Zn₃Pb₂Se₃Te₂ [R3m, #160] | DD-PBE0+SOC | theoretical lowest direct bandgap 0.878 eV